Calculated properties

adsorbate-free β-phase Ga2O3(010), ordered monolayer of the sulfonic acid C6H6O3S (R-SO3H → RSO3* + H*, R = phenyl, H* on a surface anion), surface density 4.37 molecules per nm², 3 in each cell / rev-vdW-DF2 / mean number of bonds to the surface 1.67 per molecule / mean bond length from the molecule's O to the surface's Ga 2.04 Å
bare Ir(111), ordered monolayer of the carboxylic acid C7HF5O2 (R-COOH → RCOO* + ½ H2, R = pentafluorophenyl), 3.93 molecules per nm², 2 per cell / rev-vdW-DF2 / mean number of bonds to the surface 2 per molecule / mean bond length from the molecule's O to the surface's Ir 2.11 Å
bare m-HfO2(-111) surface, ordered monolayer of the phosphonic acid C6H2F5O3P (R-PO(OH)2 → RPO3H* + H*, R = pentafluorophenyl, H* on a surface anion), surface density 2.29 molecules per nm², 1 in each cell / rev-vdW-DF2 (remark: protons moved, so the layer isn't quite the equation's product) / mean number of bonds to the surface 3 per molecule / mean bond length from the molecule's O to the surface's Hf 2.16 Å